{"formula": "Ga4AlAs5", "sg": "I-4", "xc": "rev-vdW-DF2", "remark": "doubtful: it includes the strain energy of another functional's geometry", "enthalpy of formation [eV/atom]": -0.35}
{"formula": "Mg4GeSe5", "sg": "I4/m, #87", "xc": "r2SCAN meta-GGA", "remark": "doubtful: the cell's symmetry or starting geometry may have kept it from a lower structure", "enthalpy of formation [eV/atom]": -1.18}
{"formula": "Ba2ZrTaO6", "sg": "Fm-3m, #225", "xc": "mBEEF", "enthalpy of formation [eV/atom]": -3.34}
{"formula": "NbTi3", "sg": "I4/mmm, #139", "xc": "r2SCAN meta-GGA", "enthalpy of formation [eV/atom]": 0.09}
{"formula": "CaZn3Te4", "sg": "Pm, #6", "xc": "r²SCAN+D3(BJ)-ATM", "enthalpy of formation [eV/atom]": -0.74}
{"formula": "NaLiAgP", "sg": "F-43m, #216", "xc": "HSE06 hybrid DFT", "remark": "doubtful: it includes the strain energy of another functional's geometry", "enthalpy of formation [eV/atom]": -0.33}
{"formula": "Ti3N", "sg": "Cmmm", "xc": "MACE-MPA-0 (machine-learned potential)", "enthalpy of formation [eV/atom]": -0.98}
{"formula": "Sr2As2O2Te2Se", "sg": "C2/m, #12", "xc": "r2SCAN meta-GGA", "enthalpy of formation [eV/atom]": -1.49}
{"formula": "Ti3Cu2Zn", "sg": "P4/mmm, #123", "xc": "PET-OMat-S (machine-learned potential)", "enthalpy of formation [eV/atom]": -0.10}
{"formula": "Na6TePo2", "sg": "Immm, #71", "xc": "r²SCAN+D3(BJ)-ATM", "remark": "doubtful: it includes the strain energy of another functional's geometry", "enthalpy of formation [eV/atom]": -1.02}
{"formula": "Ti2VSi2", "sg": "P4/mbm, #127", "xc": "PET-OMat-S (machine-learned potential)", "enthalpy of formation [eV/atom]": -0.71}
{"formula": "ScRh2Cu", "sg": "P4/mmm, #123", "xc": "HSE06 hybrid DFT", "enthalpy of formation [eV/atom]": -0.65}
{"formula": "CdMgSeTe", "sg": "I212121, #24", "xc": "PBEsol+D3(BJ)", "remark": "doubtful: it includes the strain energy of another functional's geometry", "enthalpy of formation [eV/atom]": -0.63}
{"formula": "Zr8Co2FeNi", "sg": "P422", "xc": "PET-OMat-S (machine-learned potential)", "enthalpy of formation [eV/atom]": -0.25}
{"formula": "Na2NiO2", "sg": "P-3m1, #164", "xc": "RPA@r²SCAN", "remark": "doubtful: it includes the strain energy of another functional's geometry", "enthalpy of formation [eV/atom]": -1.07}
{"formula": "Sc2PO", "sg": "R-3m, #166", "xc": "HSE06 hybrid DFT", "enthalpy of formation [eV/atom]": -2.19}
{"formula": "BTe", "sg": "R-3m, #166", "xc": "HSE06+D3(BJ)", "remark": "doubtful: it includes the strain energy of another functional's geometry", "enthalpy of formation [eV/atom]": 0.14}
{"formula": "Cu4TeSe5", "sg": "I4/m, #87", "xc": "HSE06 hybrid DFT", "enthalpy of formation [eV/atom]": -0.02}
{"formula": "Sr2AuCoSi2", "sg": "P-4m2, #115", "xc": "SevenNet-0 (machine-learned potential)", "remark": "not the ground state; doubtful: it relaxed to a cell whose proportions differ from the given one's by over 8%", "enthalpy of formation [eV/atom]": -0.37}
{"formula": "MgCd2PbSSe3", "sg": "Pm", "xc": "HSE06 hybrid DFT", "enthalpy of formation [eV/atom]": -0.81}
{"formula": "NiAgCu2", "sg": "P2/m", "xc": "PET-OMat-S (machine-learned potential)", "enthalpy of formation [eV/atom]": 0.14}
{"formula": "CsInSe", "sg": "Cmcm, #63", "xc": "HSE06 hybrid DFT", "enthalpy of formation [eV/atom]": -0.88}
{"formula": "Au5In", "sg": "P-62m, #189", "xc": "HSE06 hybrid DFT", "remark": "doubtful: it includes the strain energy of another functional's geometry", "enthalpy of formation [eV/atom]": -0.10}
{"formula": "Cd3ZnS3Te", "sg": "R3m, #160", "xc": "HSE06 hybrid DFT", "enthalpy of formation [eV/atom]": -0.73}
{"formula": "ZnC4H4Se3S", "sg": "P1, #1", "xc": "r2SCAN meta-GGA", "enthalpy of formation [eV/atom]": -0.01}
{"formula": "TaTiFe4", "sg": "F-43m", "xc": "AM05", "enthalpy of formation [eV/atom]": -0.29}
{"formula": "BeCdZn2Se4", "sg": "Pmm2, #25", "xc": "r2SCAN meta-GGA", "enthalpy of formation [eV/atom]": -0.81}
{"formula": "Cd3SnTe4", "sg": "I-42m, #121", "xc": "DFT-LDA", "enthalpy of formation [eV/atom]": -0.21}
{"formula": "Zn2SSe", "sg": "Cm, #8", "xc": "optB86b-vdW", "remark": "doubtful: it includes the strain energy of another functional's geometry", "enthalpy of formation [eV/atom]": -0.78}
{"formula": "TaTiSi", "sg": "Cmcm, #63", "xc": "AM05", "remark": "doubtful: it includes the strain energy of another functional's geometry", "enthalpy of formation [eV/atom]": -0.57}
{"formula": "BaMnAs", "sg": "P4/nmm, #129", "xc": "r²SCAN+D3(BJ)", "remark": "doubtful: it relaxed to a cell whose proportions differ from the given one's by over 8%", "enthalpy of formation [eV/atom]": -0.82}
{"formula": "Mg2InPN4", "sg": "Pmn21, #31", "xc": "MACE-MPA-0 (machine-learned potential)", "enthalpy of formation [eV/atom]": -0.73}